Crystal & Space group & System & Method & Remark & Result \\
\hline
tetragonal cesium indium hafnium oxide CsInHf2O6 & P4/mmm, tetragonal & at 3 GPa & DFT (PBE) & doubtful: the gap is so narrow that the bands may be inverted & hole mass (harmonic mean over directions) 2.175 m_e \\
tetragonal Br1 Cl2 Cs3 I1 Li1 & P4/mmm, tetragonal & - & DFT (PBEsol) & doubtful & hole mass (harmonic mean over directions) 1.108 m_e \\
cubic perovskite cesium calcium fluoride & - & +2% biaxial strain in the (001) plane & DFT (LDA) & doubtful & hole mass (harmonic mean over directions) 3.549 m_e \\
tetragonal I3 Li6 N1 & I4/m, tetragonal & - & DFT (PBE) & - & hole mass (harmonic mean over directions) 1.505 m_e \\
α-NaH2N & Fddd & +3% uniaxial strain along [001] & DFT (PBEsol) & doubtful & hole mass (harmonic mean over directions) 2.812 m_e \\
SnSi2Ge3 & Cc & +1.5% biaxial strain in the (001) plane, other dimensions held & r²SCAN+rVV10 & - & hole mass (harmonic mean over directions) 0.105 m_e \\
SrAg4CdO4 & C2 & - & DFT (PBE) & - & hole mass (harmonic mean over directions) 1.468 m_e \\
trigonal cesium gold sulfide CsAu3S2 & P-3m1, trigonal & - & DFT (r2SCAN) & - & hole mass (harmonic mean over directions) 0.592 m_e \\
alpha-silicon nitride & P31c, trigonal & - & DFT (PBEsol) & doubtful & hole mass (harmonic mean over directions) 1.383 m_e \\
orthorhombic Al1 B5 P6 & Amm2, orthorhombic & - & r²SCAN+D3(BJ) & doubtful & hole mass (harmonic mean over directions) 0.559 m_e \\
Sr2ZrTiO6 & P4mm & at 2 GPa & PW91+U & doubtful & hole mass (harmonic mean over directions) 1.305 m_e \\
Cs3ZnBr5 & I4/mcm & - & DFT (r2SCAN) & doubtful & hole mass (harmonic mean over directions) 2.180 m_e \\
RbOH & Cmcm & +1.5% shear strain between [010] and [001] & DFT (r2SCAN) & - & hole mass (harmonic mean over directions) 2.030 m_e; energy relative to the unstrained cell 0.059 meV/atom; shear stress 0.078 GPa \\
zinc-blende aluminum phosphide & F-43m, cubic & - & DFT (PBEsol) & - & hole mass (harmonic mean over directions) 0.344 m_e \\
HfPtS2Se2 & - & sheet, +3.2% biaxial strain in its plane & DFT (PBEsol) & - & hole mass (harmonic mean over directions) 0.363 m_e; energy relative to the unstrained cell 18.13 meV/atom; mean in-plane stress, positive in tension 2.447 N/m \\
SiCN2H5BrCl2 & Pmm2 & at 1.5 GPa & rev-vdW-DF2 & - & hole mass (harmonic mean over directions) 0.192 m_e \\
orthorhombic scandium aluminum niobium oxide ScAlNb2O8 & C222, orthorhombic & +3.6% biaxial strain in the (010) plane, other dimensions held & DFT (r2SCAN) & doubtful & hole mass (harmonic mean over directions) 2.011 m_e \\
orthorhombic ordered W0.25Mo0.75Te2 & Imm2, orthorhombic & - & LAK & doubtful & hole mass (harmonic mean over directions) 0.626 m_e \\
Cu2AlGaO4 & P312 & - & vdW-DF-C09 & doubtful & hole mass (harmonic mean over directions) 4.088 m_e \\
Zr3GeO8 & C2/m & - & LDA (VWN) & - & hole mass (harmonic mean over directions) 2.098 m_e \\
orthorhombic Ba1 Hf1 O6 Sr1 Ti1 & Pmm2, orthorhombic & - & DFT (r2SCAN) & doubtful & hole mass (harmonic mean over directions) 1.290 m_e \\
low-temperature lithium arsenate & - & -1.2% uniaxial strain along [001] & DFT (LDA) & - & hole mass (harmonic mean over directions) 2.748 m_e \\
tetragonal N3 O4 Sc3 Ti2 & I-4m2, tetragonal & - & DFT (LDA) & - & hole mass (harmonic mean over directions) 0.356 m_e \\
tetragonal magnesium scandium lutetium oxide MgScLuO4 & I4mm, tetragonal & - & DFT (PBE) & - & hole mass (harmonic mean over directions) 1.216 m_e \\
MgHgZn3Te5 & R3m & - & PBE+D3 & - & hole mass (harmonic mean over directions) 0.197 m_e \\
InGa5N6 & Cm & +2% uniaxial strain along [100] & GLLB-SC & - & hole mass (harmonic mean over directions) 0.470 m_e \\
Hf2GeSiO8 & C2/m & - & DFT (PBEsol) & - & hole mass (harmonic mean over directions) 1.680 m_e \\
tin hafnium sulfide SnHfS4 & - & 2D form & rSCAN & - & hole mass (harmonic mean over directions) 0.331 m_e \\
monoclinic ordered Si0.5Ge2.5N4 & Pm, monoclinic & - & GLLB-SC & doubtful & hole mass (harmonic mean over directions) 5.429 m_e \\
trigonal Bi3 Ge1 Sb1 Te7 & P3m1, trigonal & - & DFT (r2SCAN) & - & hole mass (harmonic mean over directions) 0.066 m_e \\
triclinic Al7 As2 P4 Sb1 & P1, triclinic & on the lattice of Ga7P4As2Sb & PBE+D3(BJ) & - & hole mass (harmonic mean over directions) 0.355 m_e \\
hexagonal ordered GaSe0.5S0.5 & P-6m2, hexagonal & +1% uniaxial strain along [1-100] & PBE+D3(BJ) & - & hole mass (harmonic mean over directions) 0.284 m_e; energy relative to the unstrained cell 0.572 meV/atom; uniaxial stress, positive in tension 0.908 GPa \\